DFT results

| Formula | Space group | System | Theory | Result |
|---|---|---|---|---|
| IrY2Si2 | #12 | - | HSE06 hybrid DFT | D(E) averaged from about 0.4 eV below to about 0.4 eV above EF 0.465 states/eV per atom |
| Zn2Pd9Pt | #123 | - | DFT (PBEsol) | D(E) averaged from about 0.4 eV below to about 0.4 eV above EF 1.102 states/eV per atom |
| cubic perovskite SrFeO3 | Pm-3m | N substituting for O, 1 in 24 | r2SCAN meta-GGA | D(E) averaged from about 0.4 eV below to about 0.4 eV above EF 0.197 states/eV per atom; spin polarization around the Fermi energy -0.07 %; total spin moment ms of the cell 30.35 μ_B; maximum spin magnetic moment on a single atom 3.259 μ_B |
| GaIn3Rh3 | #166 | In-site Ag, Ag doping level: 8.33% | HSE06 hybrid DFT | D(E) averaged from about 0.4 eV below to about 0.4 eV above EF 0.331 states/eV per atom |
| W2VSi6 | #139 | - | DFT (PBEsol) | D(E) averaged from about 0.4 eV below to about 0.4 eV above EF 0.258 states/eV per atom |
| Ti6PdIn | Pm-3 | Co substituting for Pd, 1 in 4 | r²SCAN+rVV10 | D(E) averaged from about 0.4 eV below to about 0.4 eV above EF 1.191 states/eV per atom |
| La3CaTe4 | #194 | - | SOGGA | D(E) averaged from about 0.4 eV below to about 0.4 eV above EF 0.591 states/eV per atom |
| Nb5Si3 | P63/mcm | As substituting for Nb (8-fold site), 1 in 20 | r2SCAN meta-GGA | D(E) averaged from about 0.4 eV below to about 0.4 eV above EF 0.656 states/eV per atom |